DFT results

Q: What does PBEsol on HSE06 geometries give for a Ta substitutional on Hf next to an Y substitutional on Hf in m-HfO₂ (charge +1, spin 1/2, about C1 symmetry, nucleus: O with 1 Ta at 1.90 Å, 1 Hf at 2.18 Å and 1 Y at 2.21 Å, 2.88 Å from the atom with the most spin)?
A: The isotropic hyperfine parameter a for ¹⁷O is -2.71 MHz, the A_dip(¹⁷O) (A∥ = A_iso + 2A_dip) is -5.13 MHz, the ¹⁷O quadrupolar coupling constant CQ is -0.47 MHz and the Voronoi spin population of the atom is 0.032 electrons.

Task: estimate the DD-PBE0 on HSE06 geometries result for a Ge substitutional on Al next to a Hf substitutional on Al in alpha-Al₂O₃ [R3̄c, no. 167] (charge -1, spin 1/2, about C3 symmetry, nucleus: O with 3 Al at 1.81 to 1.91 Å and 1 Ge at 2.01 Å, 2.01 Å from the atom with the most spin, mean of 3 alike).
Answer: isotropic hyperfine parameter a for ¹⁷O -46.1 MHz, A_dip(¹⁷O) (A∥ = A_iso + 2A_dip) -10.5 MHz, ¹⁷O quadrupolar coupling constant CQ -2.00 MHz and Voronoi spin population of the atom 0.065 electrons

Q: What does PBEsol on HSE06 geometries give for a Zn substitutional on Ga next to a Li interstitial in monoclinic Ga₂O₃ (charge +1, spin 1/2, on the Ga site with 4 O at a mean 1.84 Å, about C1 symmetry, nucleus: O with 2 Ga at 1.90 to 2.01 Å and 1 Zn at 1.92 Å, with the most spin)?
A: The isotropic hyperfine parameter a for ¹⁷O is -44.7 MHz, the A_dip(¹⁷O) (A∥ = A_iso + 2A_dip) is -73.7 MHz, the ¹⁷O quadrupolar coupling constant CQ is -4.03 MHz and the Voronoi spin population of the atom is 0.468 electrons.

Task: estimate the DD-PBE0 on HSE06 geometries result for a Ti substitutional on Y in cubic O₃Y₂ (charge +2, spin 1/2, on the Y site with 6 O at a mean 2.28 Å, about C1 symmetry, nucleus: O with 1 Ti at 1.94 Å and 3 Y at 2.41 to 2.51 Å, 2.98 Å from the atom with the most spin).
Answer: isotropic hyperfine parameter a for ¹⁷O -4.46 MHz, A_dip(¹⁷O) (A∥ = A_iso + 2A_dip) -5.09 MHz, ¹⁷O quadrupolar coupling constant CQ 2.09 MHz and Voronoi spin population of the atom 0.028 electrons

Task: estimate the DD-PBE0 on HSE06 geometries result for Y on Ti's site in rutile TiO2 [P42/mnm] (charge 0, spin 1/2, about C1 symmetry, nucleus: O with 3 Ti at 1.92 to 2.05 Å, 2.75 Å from the atom with the most spin).
Answer: isotropic hyperfine parameter a for ¹⁷O -4.33 MHz, A_dip(¹⁷O) (A∥ = A_iso + 2A_dip) -5.29 MHz and Voronoi spin population of the atom 0.030 electrons

Q: What does PBEsol on HSE06 geometries give for Ti on Zr's site next to interstitial F in monoclinic ZrO2 [P21/c] (charge -2, spin 1/2, about C1 symmetry, nucleus: O with 2 Zr at 2.04 to 2.07 Å, 1 Ti at 2.13 Å and 1 F at 2.30 Å, 2.13 Å from the atom with the most spin)?
A: The isotropic hyperfine parameter a for ¹⁷O is 1.59 MHz, the A_dip(¹⁷O) (A∥ = A_iso + 2A_dip) is -2.05 MHz, the ¹⁷O quadrupolar coupling constant CQ is 2.41 MHz and the Voronoi spin population of the atom is 0.017 electrons.

Task: estimate the DD-PBE0 on HSE06 geometries result for a Ni substitutional on Zn in OZn (charge 0, spin 1, about Cs symmetry, nucleus: O with 4 Zn at 1.97 to 1.98 Å, 3.18 Å from the atom with the most spin) (remark: rough, as it's sensitive to the k-mesh).
Answer: isotropic hyperfine parameter a for ¹⁷O -0.19 MHz and A_dip(¹⁷O) (A∥ = A_iso + 2A_dip) -0.42 MHz

Q: What does HSE06 give for a C substitutional on N next to a P substitutional on Si in N₂OSi₂ [Cmc2₁, no. 36] (charge -1, spin 1/2, about C1 symmetry, nucleus: O with 1 Si at 1.63 Å and 1 P at 1.74 Å, 1.74 Å from the atom with the most spin) (remark: this charge is never the stable one)?
A: The isotropic hyperfine parameter a for ¹⁷O is -121 MHz, the A_dip(¹⁷O) (A∥ = A_iso + 2A_dip) is -25.4 MHz, the ¹⁷O quadrupolar coupling constant CQ is -5.31 MHz, the asymmetry parameter of the electric-field-gradient (EFG) tensor is 0.79, the Voronoi spin population of the atom is 0.166 electrons and the s-orbital spin population in the atom's PAW sphere is 0.013 electrons.

Task: estimate the HSE06 result for a La substitutional on Hf next to a Ti substitutional on Hf in zircon-type HfO₄Si (charge +1, spin 1, about C1 symmetry, nucleus: O with 1 Si at 1.65 Å and 2 Hf at 2.15 to 2.30 Å, 2.23 Å from the atom with the most spin).
Answer: isotropic hyperfine parameter a for ¹⁷O -26.2 MHz, A_dip(¹⁷O) (A∥ = A_iso + 2A_dip) -25.3 MHz, ¹⁷O quadrupolar coupling constant CQ 3.64 MHz, asymmetry parameter of the electric-field-gradient (EFG) tensor 0.64, Voronoi spin population of the atom 0.299 electrons and s-orbital spin population in the atom's PAW sphere 0.008 electrons

Q: What does PBEsol on HSE06 geometries give for a Hf substitutional on La next to interstitial O in hexagonal La₂O₃ [P3̄m1, no. 164] (charge +2, spin 1/2, about C1 symmetry, nucleus: O with 1 O at 2.43 Å and 5 La at 2.65 to 2.77 Å, with the most spin)?
A: The isotropic hyperfine parameter a for ¹⁷O is -37.3 MHz, the A_dip(¹⁷O) (A∥ = A_iso + 2A_dip) is -80.7 MHz, the ¹⁷O quadrupolar coupling constant CQ is -8.73 MHz and the Voronoi spin population of the atom is 0.555 electrons.

Task: estimate the DD-PBE0 on HSE06 geometries result for a Zr substitutional on Si next to a Cu interstitial in quartz (O₂Si) [P3₂21, no. 154] (charge 0, spin 1/2, about C1 symmetry, nucleus: O with 2 Si at 1.63 to 1.64 Å and 1 Cu at 2.13 Å, 2.13 Å from the atom with the most spin) (remark: this charge is never the stable one).
Answer: isotropic hyperfine parameter a for ¹⁷O -22.4 MHz, A_dip(¹⁷O) (A∥ = A_iso + 2A_dip) -1.86 MHz, ¹⁷O quadrupolar coupling constant CQ -5.28 MHz and Voronoi spin population of the atom 0.016 electrons

Task: estimate the DD-PBE0 on HSE06 geometries result for Tc on Ti's site in tetragonal SrTiO3 [I4/mcm] (charge -1, spin 1, about C2h symmetry, nucleus: O with 2 Ti at 1.92 to 1.98 Å and 3 Sr at 2.74 to 2.78 Å, 4.39 Å from the atom with the most spin, mean of 4 alike) (remark: some of the distortion may be the host's own).
Answer: isotropic hyperfine parameter a for ¹⁷O -0.62 MHz, A_dip(¹⁷O) (A∥ = A_iso + 2A_dip) -0.36 MHz, ¹⁷O quadrupolar coupling constant CQ -0.96 MHz and Voronoi spin population of the atom 0.001 electrons

Q: What does DD-PBE0 on HSE06 geometries give for Al on Hf's site next to C on O's site in HfZrO4 [Pc] (polar orthorhombic phase, Hf and Zr in alternate (001) planes, charge 0, spin 1/2, on the O site with 2 Hf and 1 Zr at a mean 2.11 Å, about C1 symmetry, nucleus: O with 1 C at 1.47 Å, 1 Hf at 2.11 Å and 2 Zr at 2.25 to 2.78 Å, 1.47 Å from the atom with the most spin)?
A: The isotropic hyperfine parameter a for ¹⁷O is -5.05 MHz, the A_dip(¹⁷O) (A∥ = A_iso + 2A_dip) is -10.9 MHz, the ¹⁷O quadrupolar coupling constant CQ is -7.20 MHz and the Voronoi spin population of the atom is 0.065 electrons.

Q: What does HSE06 give for N on O's site next to P on Si's site in ZrSiO4 [I41/amd] (charge +1, spin 1/2, about Cs symmetry, nucleus: O with 1 P at 1.54 Å and 2 Zr at 2.20 to 2.42 Å, 2.43 Å from the atom with the most spin)?
A: The isotropic hyperfine parameter a for ¹⁷O is 0.17 MHz, the A_dip(¹⁷O) (A∥ = A_iso + 2A_dip) is -3.56 MHz, the ¹⁷O quadrupolar coupling constant CQ is -5.27 MHz, the asymmetry parameter of the electric-field-gradient (EFG) tensor is 0.14, the Voronoi spin population of the atom is 0.019 electrons and the p-projected spin magnetization within the atom's PAW sphere is 0.017 electrons.

Task: estimate the r2SCAN on HSE06 geometries result for an Au substitutional on Mg in MgO (charge +1, spin 1, about Oh symmetry, nucleus: O with 5 Mg at 2.09 to 2.14 Å and 1 Au at 2.17 Å, 2.17 Å from the atom with the most spin, mean of 6 alike) (remark: in a test radical the isotropic part was over 25% off the all-electron value).
Answer: isotropic hyperfine parameter a for ¹⁷O -37.7 MHz and A_dip(¹⁷O) (A∥ = A_iso + 2A_dip) -14.9 MHz

Task: estimate the r2SCAN on HSE06 geometries result for an Al substitutional on Ge in alpha-quartz GeO₂ [P3₁21, no. 152] (charge +1, spin 1, about C2 symmetry, nucleus: O with 1 Al at 1.68 Å and 1 Ge at 1.72 Å, 2.72 Å from the atom with the most spin, mean of 2 alike) (remark: in a test radical the isotropic part was over 25% off the all-electron value).
Answer: isotropic hyperfine parameter a for ¹⁷O -8.53 MHz and A_dip(¹⁷O) (A∥ = A_iso + 2A_dip) -6.51 MHz

Q: What does DD-PBE0 on HSE06 geometries give for O on N's site next to Si on B's site in BN [F-43m] (charge +1, spin 1/2, about Cs symmetry, nucleus: O with 2 B at 1.51 Å and 1 Si at 1.66 Å, part of the defect, 2.09 Å from the atom with the most spin) (remark: this charge is never the stable one)?
A: The isotropic hyperfine parameter a for ¹⁷O is -261 MHz, the A_dip(¹⁷O) (A∥ = A_iso + 2A_dip) is -16.9 MHz, the ¹⁷O quadrupolar coupling constant CQ is 6.09 MHz and the Voronoi spin population of the atom is 0.122 electrons.